First-principles data

H2 adsorbed on Ru(0001) precovered with 2.0 CH2CHCHCH2 per nm², 1.02 nm² cell by optB88-vdW//rev-vdW-DF2 (remark: the same calculation in rev-vdW-DF2 missed its lab check on clean surfaces; an adsorbed state may be short-lived) => adsorption energy E_ads (negative = bound) -0.37 eV
Sn(tBu)(NMe2)3 adsorbed on hydroxylated α-Al2O3(0001), with 15.3 bridging OH per nm², adsorbed without dissociation, 0.73/nm² by RPBE-D3//r2SCAN+rVV10 (remark: not checked against measurements) => adsorption energy (negative if bound) -1.13 eV
MeCHO adsorbed on TiN(111), with a full layer of O in the places of the next N, adsorbed without dissociation, 1.08/nm² by vdW-DF2 (remark: not checked against measurements; an idealized termination; a bond of the surface opens) => adsorption energy (negative if bound) -1.20 eV
ZrCl4 on freestanding 1L-MoS2, adsorbed without dissociation, 0.72/nm² by r2SCAN+rVV10 (remark: not checked against measurements) => adsorption energy (negative if bound) -0.44 eV
NH3 on F/H-terminated GaN(10-10) (one F atop every surface Ga, one H atop every surface N), adsorbed without dissociation, 1.01/nm² by r2SCAN+rVV10 (remark: not checked against measurements) => adsorption energy (negative if bound) -0.71 eV
HfF4(ads) on clean Co(0001), adsorbed without dissociation, 1.19/nm² by vdW-DF2 (remark: the same calculation in r2SCAN+rVV10 missed its lab check) => adsorption energy (negative if bound) -0.34 eV
SiCl4 adsorbed on graphite(0001), coverage 0.77 per nm², intact by RPBE-D3//r2SCAN+rVV10 (remark: not checked against measurements) => adsorption energy (negative if bound) -0.39 eV
SiCl4 on fluorinated cubic bixbyite Y2O3(111) at 9.3 F nm⁻², adsorbed without dissociation, 0.52/nm² by ωB97M-V//r2SCAN+rVV10 (remark: not checked against measurements; partly dissociated, with a bond stretched by over 18%; one of several forms of this termination) => adsorption energy (negative if bound) -1.98 eV
H2 adsorbed on Rh(211) precovered with 15.0 H per nm², 1.07 nm² cell by rev-vdW-DF2 (remark: this method missed its lab check on clean surfaces; a pose with a barely broken bond is lower; an adsorbed state may be short-lived; only a state on top of the layer, and a chemisorbed one may have been missed; it may split as it lands) => adsorption energy E_ads (negative = bound) -0.06 eV
benzaldehyde adsorbed on α-cristobalite SiO2(101) with 2.4 OSiMe3 and 2.4 OH per nm², adsorbed without dissociation, 0.61/nm² by rev-vdW-DF2//r2SCAN+rVV10 (remark: not checked against measurements; distant slab atoms move, so it may depend on the cell's size; one of several forms of this termination; at best metastable, as a reacted form is lower in r2SCAN+rVV10) => adsorption energy (negative if bound) -0.74 eV
CH3 adsorbed on hydroxylated m-ZrO2(-111), 4.5 bridging OH nm⁻², adsorbed without dissociation, 0.75/nm² by RPBE-D3//r2SCAN+rVV10 (remark: not checked against measurements) => adsorption energy (negative if bound) -0.38 eV
ZrCl4 adsorbed on silicon (100)-(2×1) terminated with one Cl per dimer atom, adsorbed without dissociation, 0.85/nm² by HSE06-D3//r2SCAN+rVV10 (remark: not checked against measurements) => adsorption energy (negative if bound) -0.45 eV
MgCp2 adsorbed on hydroxylated anatase TiO2(001), with 4.7 terminal OH per nm², coverage 0.78 per nm², intact by RPBE-D3//r2SCAN+rVV10 (remark: not checked against measurements; partly dissociated, with a bond stretched by over 18%; the real surface's reconstruction is left out) => adsorption energy (negative if bound) -0.73 eV
Br2/a-HfO2 with 6.7 surface OH groups per nm², adsorbed without dissociation, 0.84/nm² by r2SCAN+rVV10 (remark: not checked against measurements; one small patch, and a learned potential made the glass) => adsorption energy (negative if bound) -0.84 eV
SiF2 on Co/Si-terminated CoSi(100) by RPBE//rev-vdW-DF2 (remark: the same calculation in rev-vdW-DF2 missed its lab check) => adsorption energy E_ads (negative = bound) -1.72 eV, formation energy (gas-phase references: HF, SiH4, H2) -2.60 eV
SiH2Cl2(ads) on TiSi2(111) (C54 phase, Si-terminated, precovered with N(CH3)2 at 3.7 × 10¹⁴ cm⁻²), surface cell area 1.36 nm² by rev-vdW-DF2 (remark: this method missed its lab check on clean surfaces; an adsorbed state may be short-lived; it may split as it lands) => adsorption energy E_ads (negative = bound) -0.35 eV
RuO4 adsorbed on Al-terminated RuAl(100) precovered with 2.8 CH3CH(CH2)CH3 per nm², 1.07 nm² cell by optB88-vdW//rev-vdW-DF2 (remark: the same calculation in rev-vdW-DF2 missed its lab check on clean surfaces; the surface itself rearranges; the layer rearranges into a higher form than its reference, and a lower one may exist) => adsorption energy E_ads (negative = bound) -7.91 eV, change in adsorbate binding energy from the clean surface (positive = weakened, negative = strengthened) 0.43 eV
HfCl4 on F/H-terminated AlN(10-10) (one F atop every surface Al, one H atop every surface N), adsorbed without dissociation, 1.08/nm² by RPBE-D3//r2SCAN+rVV10 (remark: not checked against measurements) => adsorption energy (negative if bound) -0.95 eV
NH2 on a β-Si3N4(0001) substrate with OH and NH areal densities of 6.0 and 6.0 nm⁻², respectively, adsorbed without dissociation, 0.67/nm² by RPBE-D3//r2SCAN+rVV10 (remark: not checked against measurements; the surface is metastable, as it has a lower form) => adsorption energy (negative if bound) -0.51 eV
Hf(NMe2)4 adsorbed on bare GaAs(110), adsorbed without dissociation, 0.74/nm² by r2SCAN+rVV10 (remark: this method missed its lab check) => adsorption energy (negative if bound) -2.05 eV
CO(ads) on clean Ni(111), adsorbed without dissociation, 1.20/nm² by vdW-DF2 (remark: the same calculation in r2SCAN+rVV10 missed its lab check) => adsorption energy (negative if bound) -1.23 eV
aniline adsorbed on bare CoSi2(111), ending in a Si-Co-Si trilayer, adsorbed without dissociation, 0.91/nm² by vdW-DF2 (remark: not checked against measurements) => adsorption energy (negative if bound) -0.65 eV
CH3Cl adsorbed on the ScSi (010) face terminated by scandium and silicon (c axis shortest, b axis longest) by rev-vdW-DF2 (remark: this method missed its lab check; the program warned about an electronic state) => adsorption energy E_ads (negative = bound) -0.62 eV, formation energy (gas-phase references: CH4, HCl, H2) 0.23 eV
H2 on Al/Ni-terminated NiAl(110) in the presence of preadsorbed oxygen (8.5 × 10¹⁴ atoms/cm²), surface cell area 0.94 nm² by optB88-vdW//rev-vdW-DF2 (remark: the same calculation in rev-vdW-DF2 missed its lab check on clean surfaces) => adsorption energy E_ads (negative = bound) -0.10 eV, change in adsorbate binding energy from the clean surface (positive = weakened, negative = strengthened) -0.04 eV
PH3(ads) on clean Mo(110), adsorbed without dissociation, 0.89/nm² by r2SCAN+rVV10 (remark: this method missed its lab check; at best metastable, as a reacted form is lower in r2SCAN+rVV10) => adsorption energy (negative if bound) -0.52 eV
CH4/hydroxylated bixbyite In2O3(111), bridging OH density 3.4 nm⁻², adsorbed without dissociation, 0.56/nm² by ωB97M-V//r2SCAN+rVV10 (remark: not checked against measurements) => adsorption energy (negative if bound) -0.30 eV
adsorbed SiH4 on the clean p(2×2)-reconstructed Si0.5Ge0.5(100) surface with buckled dimers, adsorbed without dissociation, 0.82/nm² by ωB97M-V//r2SCAN+rVV10 (remark: the same calculation in r2SCAN+rVV10 missed its lab check; one random arrangement of the alloy) => adsorption energy (negative if bound) -0.54 eV
H2S on the P-dimer-terminated InP(100)-(2×2) surface with one H on each dimer, adsorbed without dissociation, 0.72/nm² by ωB97M-V//r2SCAN+rVV10 (remark: not checked against measurements) => adsorption energy (negative if bound) -0.41 eV
surface-bound SiF2I2 on PtSi (011) in the b < a < c axis setting, Si-terminated by rev-vdW-DF2 (remark: this method missed its lab check) => adsorption energy E_ads (negative = bound) -0.48 eV, formation energy ΔEf with respect to gaseous HF, SiH4, HI and H2 -4.24 eV
PhSH adsorbed on bare Cu(111), adsorbed without dissociation, 1.14/nm² by rev-vdW-DF2 (remark: the same calculation in r2SCAN+rVV10 missed its lab check) => adsorption energy (negative if bound) -0.92 eV
SiH(NMe2)3 adsorbed on bare β-Ga2O3(010), adsorbed without dissociation, 0.73/nm² by r2SCAN+rVV10 (remark: not checked against measurements; the surface is metastable, as it has a lower form; at best metastable, as a reacted form is lower in r2SCAN+rVV10) => adsorption energy (negative if bound) -3.38 eV
Ir(EtCp)(chd) adsorbed on Ir(111) precovered with 7.4 O per nm², 1.61 nm² cell, chd: 1,3-cyclohexadiene by optB88-vdW//rev-vdW-DF2 (remark: the same calculation in rev-vdW-DF2 missed its lab check on clean surfaces; includes a transfer of charge that depends on the cell, and is probably overstated; an adsorbed state may be short-lived) => adsorption energy E_ads (negative = bound) -1.45 eV